First-principles data

## Mg2Pd (P6222)
EAM (force field) results
remark: doubtful: it relaxed to a cell whose proportions differ from the given one's by over 8%
K0: 60 GPa

## KLaZr2O6 (I-42m), -1.2% (001) biaxial strain
SevenNet-l3i5 (machine-learned potential) results
strain energy per atom: 3.355 meV per atom
⟨σ∥⟩ (tension positive): -3.161 GPa

## TiNbO4 (Cmmm), +1.5% shear strain between [001] and [010]
SevenNet-l3i5 (machine-learned potential) results
strain energy per atom: 0.696 meV per atom
shear stress: 1.291 GPa

## ScTaH2 (Pmmm), +1.5% biaxial strain in the (001) plane
PET-OMat-S (machine-learned potential) results
mean atomic volume: 11.6 Å³/atom

## CdHgSTe (P3m1)
r2SCAN+rVV10 results
mean atomic volume: 30.1 Å³/atom

## δ-TiN, -4.5% (001) biaxial strain
GGA-PBE results
remark: without LO-TO splitting
highest-frequency Γ mode without LO–TO splitting: 652 1/cm

## Mn2FePtNi12 (Pmmm), -2% biaxial strain in the (010) plane
GGA-PBEsol results
remark: doubtful
electronic density of states near the Fermi level (within about 0.4 eV): 1.141 states/eV per atom
strain energy per atom: 7.914 meV per atom

## ZnGeO3 (C2/m)
MACE-MPA-0 (machine-learned potential) results
K0: 136 GPa